First-principles data

r2SCAN meta-GGA run on beta-germanium nitride [P63/m], V_N× defect, Wyckoff position 6h (0.33, 0.3, 0.25), in the N-rich limit finished: unrelaxed formation energy = 3.48 eV, change of net moment = 1 μB
r2SCAN meta-GGA run on monoclinic iridium ditelluride [C2/m], V_Ir× defect, 2a site (0, 0, 0), Ir-rich conditions finished: unrelaxed formation energy = 1.48 eV, change of net moment = 0.0 μB
r2SCAN meta-GGA run on Hf7ZrO16 [P1], neutral Zr vacancy, Zr-rich finished: unrelaxed formation energy = 18.50 eV, change of net moment = 2 μB
r2SCAN meta-GGA run on tetragonal Ga2Ta3 [P4/mbm], V_Ga× defect, under gallium-rich conditions finished: unrelaxed formation energy = 3.48 eV, change of net moment = 0.0 μB